Calculated properties

Within DFT-r2SCAN, diffusion of interstitial Cr in iridium monosilicide (Pnma) (short axis b, intermediate axis a, long axis c) is found to have a q_Bader(Cr) at the transition state of 0.94 e, a local magnetic moment on Cr in the transition state of 2.89 μ_B, a V_rel (saddle point) of 17.1 Å3, a shortest Cr–Si separation in the transition-state geometry of 2.37 Å and a shortest Cr–Ir separation in the transition-state geometry of 2.45 Å. one Cr atom adsorbed on 2% biaxially tensile-strained free-standing pristine monolayer h-BN (in its adsorbed configuration) was studied in r2SCAN+rVV10, where its q_Bader(Cr) equals 0.12 e, its Hirshfeld atomic spin moment, Cr equals 5.62 μ_B, its total spin moment of the cell equals 6 μ_B and its r_min(Cr–N) equals 2.56 Å.